Task: estimate the HSE06 hybrid DFT result for orthorhombic Cu2Li4S3 (Cmcm, #63).
Answer: calculated band gap 2.9 eV

Task: estimate the r2SCAN meta-GGA result for tetragonal MgPd5Rh4V2 (P4/mmm, #123).
Answer: energy of formation -0.4 eV/atom

Task: estimate the HSE06 hybrid DFT result for rhombohedral BaSiF6 (barium silicofluoride) (R-3m, #166).
Answer: energy of formation -3.7 eV/atom
In the lab, it shows a formation enthalpy of -2894 kJ/mol (298 K).

Q: What does HSE06 hybrid DFT give for cubic OsTe2 (osmium ditelluride) (Pa-3, #205)?
A: The calculated band gap is 0.5 eV.

Q: What does HSE06 hybrid DFT give for cubic HgPbSr2 (Fm-3m, #225)?
A: The calculated band gap is 0.3 eV.

Task: estimate the DD-RSH-CAM with spin-orbit coupling result for K3As7 (P1).
Answer: calculated band gap 2.5 eV

Task: estimate the r2SCAN meta-GGA result for Ni2Ga2O5 (C2/m).
Answer: density 6.27 g/cm³, energy above competing phases 39 meV/atom and cohesive energy 4.91 eV/atom

Q: What does r2SCAN+rVV10 give for tetragonal BeF4O4P2 (I4122, #98)?
A: The energy of formation is -2.7 eV/atom.

Q: What does HSE06 hybrid DFT give for tetragonal AgFPoSr (P4/nmm, #129)?
A: The calculated band gap is 1.4 eV.

Task: estimate the r2SCAN meta-GGA result for triclinic LiLu3O5 (P-1, #2).
Answer: volume 13 Å³/atom

Task: estimate the r2SCAN+rVV10 result for trigonal Be2HfS4 (P-3m1, #164).
Answer: net moment 0.0 μB/atom

Q: What does HSE06 hybrid DFT give for monoclinic AlLuSe3 (P21/m, #11)?
A: The calculated band gap is 2.8 eV.